Simulation summary

1. SnCuTi2 (P4/mmm): r2SCAN energy of formation -0.28 eV per atom
2. ZnIrCaSi2 (I-4m2): r2SCAN unscreened plasma energy of free electrons 4.48 eV, least unscreened plasma energy over polarisations 4.10 eV, lowest plasmon 16.83 eV, plasmonic quality −ε1/ε2 at 633 nm 0.17, sunlight absorbed by an opaque piece 44 %, daylight through a 10 nm film 39 %
3. Sc3YCa3Te8 (R-3m): r2SCAN+rVV10 wavelength (dip in reflectance) 450 nm, reflectance (dip in reflectance) 26 %
4. CuAg2ZnGa (Imm2): r2SCAN colour CIELAB (L*) 85, colour CIELAB (a*) 4, colour CIELAB (b*) 1, colour CIELAB (C*) 4